Calculated properties

compound; space group; case; theory; remark; result
InGaZnO4; P2/m; tin-for-gallium substitution adjacent to a gallium vacancy defect, with its cations ordered, in its lowest form at each charge; hybrid DFT (HSE06); not checked against measurements; "lowest of the three principal elastic dipole components, charge -2, Fermi level pinned to the VBM (positive = lattice dilation) 8.5 eV; intermediate principal double-force moment of the defect (elastic dipole, positive = expansive), charge -2, Fermi level at the top of the valence band 14.6 eV; largest eigenvalue of the defect force-dipole tensor at charge -2, with the Fermi level at the valence band edge (positive when the defect expands the lattice) 21.2 eV"
the gas-phase dissociative electron attachment e⁻ + HNiPr2 → NHiPr + iPr⁻; -; parent molecule: diisopropylamine; PBE0-D3(BJ)//ωB97X-D3(BJ); not checked against measurements; thermochemical threshold at 0 K 3.64 eV
a 2-atom Pt cluster on Ir(111); -; unreacted with the surface; DFT (PBEsol); the same calculation in r2SCAN+rVV10 missed its lab check; energy of the heaped or upright form less the flat-lying form 2.54 eV
C2H4 on clean monoclinic HfO2(-111); -; coverage 0.76 per nm², intact; r2SCAN+rVV10; -; "net charge of the adsorbed species by Bader partitioning 0.04 e; shift in the local vacuum level above the surface upon adsorption -0.26 eV"
the gas-phase protolysis SiF4 + CH3OH → SiF3OCH3 + HF; -; -; r2SCAN-D4//ωB97X-D3(BJ); -; ΔHr(T = 298 K) 29.3 kJ mol⁻¹
SiOCH, modeled as methylated amorphous SiO2 with 2.8 Si-CH3 and 1.4 OH per nm²; -; bis(ethylcyclopentadienyl)ruthenium adsorbed, 1.45 nm² cell; r2SCAN+rVV10; "not checked against measurements; one patch of a glass that a learned potential made; the slab may have a lower form"; energy of molecular adsorption, with negative values meaning bound -0.84 eV
dissociation of adsorbed cyclo[C(CH2CH3)(O)CHCHCHCHCH] into cyclo[C(CH2CH3)(O)CHCCHCHCH]* and H* on Ru(0001); -; -; harmonic transition-state theory on optB88-vdW//rev-vdW-DF2; the same calculation in rev-vdW-DF2 missed its lab check on barriers; "log10 of the forward rate coefficient in s⁻¹ at 200 °C 5.2; log10 of the forward rate coefficient in s⁻¹ at 300 °C 6.6; log10 of the forward rate coefficient in s⁻¹ at 400 °C 7.6; log10 of the reverse reaction rate per site in s⁻¹ at unit coverages and 300 °C 8.6"
initially clean asymmetric-dimer Si(100)-p(2×2) with HF added to a coverage of 6.8 × 10¹⁴ cm⁻²; -; recoil ejection of F from the surface, kick along the outward normal to the F atom, which has 1 F-Si bond to the surface and is outermost, 1.18 nm² cell at 0 K; r2SCAN molecular dynamics; "this method missed its lab check on differences between elements' cohesive energies; from the kinematics of one elastic head-on hit from behind, so not a sputtering threshold"; "E_min for He ions to deliver the threshold recoil 14.6 eV; E_min for Ne ions to deliver the threshold recoil 8.41 eV; E_min for Ar ions to deliver the threshold recoil 9.62 eV; E_min for Kr ions to deliver the threshold recoil 13.9 eV; E_min for Xe ions to deliver the threshold recoil 19.0 eV; electron energy Ee required to produce the threshold recoil in a head-on elastic collision 68.2 keV"
amorphous Si3N4 with 4.3×10¹⁴ cm⁻² NH2 and 4.3×10¹⁴ cm⁻² NH; -; "reaction [C11H19O2]* + Ru(EtCp)2 → EtCp* + [C11H19O2]Ru(EtCp) (Ru(EtCp)2 = bis(ethylcyclopentadienyl)ruthenium) at a full inhibitor layer of 2,2,6,6-tetramethyl-3,5-heptanedione (enol) (bound by Hthd + NH2* → C11H19O2* + NH3; 1.7 per nm²), less one molecule per cell,, 1.16 nm² cell, gas at 10 Pa"; transition-state theory on ωB97M-V//r2SCAN+rVV10; "not checked against measurements; crowded by its periodic images; from a constrained structure, not a true saddle; its edge-sharing tetrahedra may be unusually reactive; one patch of a glass that a learned potential made; the final products' energy is unknown; the reference layer relaxed to a lower form; the slab has a lower form; with estimated vibrations"; "log10(r_net / s⁻¹) per site at 150 °C, competing reactions neglected -79.6; log10(r_net / s⁻¹) per site at 250 °C, competing reactions neglected -64.6; log10(r_net / s⁻¹) per site at 350 °C, competing reactions neglected -54.5"
Cu; Fm-3m; Zr_Cu-O_i pair, 108-site supercell, 1.97 Å apart, sharing 4 host neighbours, O beside 5 Cu; PBEsol on rescaled r2SCAN geometries; not checked against measurements; E_bind (> 0 attractive, < 0 repulsive) 1.131 eV
zinc-blende AlAs; F-43m; vacancy of As next to interstitial H, charge -2, Cs symmetry, local vibrational mode: the 3rd highest of 4, a bend or wag of H across its bonds to Al and Al; DFT (r2SCAN); less sure, as it changed much in a smaller cell; harmonic vibrational wavenumber 450 1/cm
the gas-phase dissociation HfH2F2 → HfHF2 + H; -; -; B2GP-PLYP-D3(BJ)//ωB97X-D3(BJ); not checked against measurements; bond cleavage energy at 0 K 3.36 eV
gas-phase dissociative electron attachment e⁻ + ZrF2(NMe2) → ZrF(NMe2)⁻ + F; -; -; ωB97M-V//ωB97X-D3(BJ); not checked against measurements; thermochemical threshold at 0 K 6.29 eV
Chevrel phase CdMo6S8; -; r2SCAN structure; PBEsol + Boltzmann transport with a constant relaxation time; the same calculation in r2SCAN missed its lab check on Hall coefficients for a constant mean free path; "weak-field ordinary Hall coefficient at 295 K with the magnetic field along the a axis 0.843 ×10⁻¹⁰ m³/C; ordinary weak-field Hall coefficient at 295 K with the field along the c axis (negative for electron-like carriers) -9.67 ×10⁻¹⁰ m³/C; ordinary ⟨RH⟩ (295 K, B → 0, orientation average) -2.66 ×10⁻¹⁰ m³/C"
gas-phase reaction Cd(NEt2)2 → Cd(NHEt)(NEt2) + C2H4; -; -; transition-state theory on ωB97M(2)//PBE0-D3(BJ); "not checked against measurements; a lower saddle may have been missed"; "log10(k∞/s⁻¹) at 200 °C -15.0; log10(k∞/s⁻¹) at 300 °C -10.0; log10(k∞/s⁻¹) at 400 °C -6.5"
zinc-blende GaAs; F-43m; boron at an interstitial site, charge +1; PBEsol (partly with r2SCAN force constants) + T-matrix; "not checked against measurements; the defect's scattering is probably a little low; a weak resonance can come from the cell's size; from a small supercell, whose images affect the defect strongly"; phonon frequency at the scattering resonance 3.5 THz